Calculated properties

| compound | space group | system | theory | remark | result |
|---|---|---|---|---|---|
| orthorhombic Ta2Ru | Cmcm | - | HISS | - | density of states N(E) averaged over approximately E_F ± 0.4 eV 0.403 states/eV per atom |
| triclinic Ag2CdGeTeS3 | P1 | - | mTASK | - | electron effective mass m* 0.21 m₀ |
| Cd2SnGeAs4 | I-42m | (100) surface, 5.9 Å film | hybrid DFT (HSE06) | - | calculated band-gap energy 0.87 eV |
| trigonal Mg3MnN3 | P3 | neutral missing Mn atom, 42-site supercell | DFT (r2SCAN) | doubtful: the moment doesn't fit the electron count, so bands are partly filled on this k-mesh | total spin moment per cell 0.665 μ_B; largest atomic spin magnetic moment 1.920 μ_B |
| orthorhombic Y5Rh2Ag | Fmmm | Cu replacing Ag, substitution level 1/4 | hybrid DFT (HSE06) | - | substitutional energy 0.44 eV |
| tetragonal BaZrO3 | I4/mcm | Mg replacing Zr, substitution level 1/8 | DFT (r2SCAN) | - | largest atomic spin magnetic moment 0.169 μ_B |
| orthorhombic Zr6SnGeSi2 | Amm2 | - | DFT (r2SCAN) | - | volumetric mass density 6.623 g/cm³; mean NN distance 2.716 Å; lattice parameter a 3.737 Å; unit-cell parameter b 10.31 Å; length of lattice vector c 10.34 Å; mean Ge–neighbor distance (9 nearest neighbors) 2.849 Å |
| monoclinic BaH2O7Cl2 | C2/c | Se replacing Cl, substitution level 1/4 | DD-PBE0 | - | calculated largest eigenvalue gap in the neighborhood of the Fermi level 4.778 eV; calculated energy gap between occupied and unoccupied states 4.480 eV; total spin moment per cell 1 μ_B; largest atomic spin magnetic moment 0.218 μ_B |
| Ba2As | I4/mmm | (100) surface, 4.9 Å film | HSEsol | - | density of states N(E) averaged over approximately E_F ± 0.2 eV 1.104 states/eV per atom |
| cubic Cu3Si | Pm-3m | (111)-oriented surface, film thickness 10.4 Å | HSE03 | doubtful: it includes the strain energy of another functional's geometry | surface energy per unit area 1.02 J m⁻² |
| cubic TaW7 | Pm-3 | - | rev-vdW-DF2 | doubtful: it includes the strain energy of another functional's geometry | heat of formation 0.11 eV atom⁻¹ |
| orthorhombic Zn5S3Se2 | Imm2 | (100)-oriented surface, film thickness 7.7 Å | hybrid DFT (HSE06) | - | calculated minimum vertical band gap 3.366 eV |